First-principles data

- cubic Ta₆RhSb [Pm3̄, cubic]: r2SCAN optical dielectric constant (real part, 633 nm) -6.3, dielectric loss factor ε″ at 633 nm wavelength 42
- BaSb2 [P21/m]: r2SCAN+rVV10 optical dielectric constant (real part, 633 nm) 11, dielectric loss factor ε″ at 633 nm wavelength 12
- Sc4ON3 [Pm-3m]: r2SCAN optical dielectric constant (real part, 633 nm) 1.2, dielectric loss factor ε″ at 633 nm wavelength 0.67
- tetragonal CoCuZnGa [P4mm, tetragonal]: r2SCAN optical dielectric constant (real part, 633 nm) -4.7, dielectric loss factor ε″ at 633 nm wavelength 15
- orthorhombic ZrAgSn [Pnma, orthorhombic]: r2SCAN optical dielectric constant (real part, 633 nm) 6.0, dielectric loss factor ε″ at 633 nm wavelength 17
- orthorhombic SrLa₂Se₃ [Immm, orthorhombic]: r2SCAN+rVV10 optical dielectric constant (real part, 633 nm) 0.81, dielectric loss factor ε″ at 633 nm wavelength 3.6
- TaNbMo2 [P4/mmm]: r2SCAN optical dielectric constant (real part, 633 nm) -3.1, dielectric loss factor ε″ at 633 nm wavelength 18
- NiS [P63/m]: r2SCAN optical dielectric constant (real part, 633 nm) -7.2, dielectric loss factor ε″ at 633 nm wavelength 13
- orthorhombic CaSc₂Ga₆ [Immm, orthorhombic]: r2SCAN optical dielectric constant (real part, 633 nm) 16, dielectric loss factor ε″ at 633 nm wavelength 28
- monoclinic Sc₄SnAsSe₂ [P2/m, monoclinic]: r2SCAN optical dielectric constant (real part, 633 nm) 4.4, dielectric loss factor ε″ at 633 nm wavelength 12
- Ba2GaSi [Amm2]: r2SCAN optical dielectric constant (real part, 633 nm) 6.9, dielectric loss factor ε″ at 633 nm wavelength 12
- monoclinic NiTeSe₃ [C2/m, monoclinic]: r2SCAN optical dielectric constant (real part, 633 nm) -0.99, dielectric loss factor ε″ at 633 nm wavelength 19
- tetragonal NbNi₉Si₂ [P4/mmm, tetragonal]: r2SCAN optical dielectric constant (real part, 633 nm) -5.3, dielectric loss factor ε″ at 633 nm wavelength 30
- AuCu3-type LuPt₃: r2SCAN optical dielectric constant (real part, 633 nm) 17, dielectric loss factor ε″ at 633 nm wavelength 17
- Ti6Ir2In [C2/m]: r2SCAN optical dielectric constant (real part, 633 nm) 1.8, dielectric loss factor ε″ at 633 nm wavelength 26
- orthorhombic Ba₃Ga₂Si₂ [Immm, orthorhombic]: r2SCAN optical dielectric constant (real part, 633 nm) 7.1, dielectric loss factor ε″ at 633 nm wavelength 14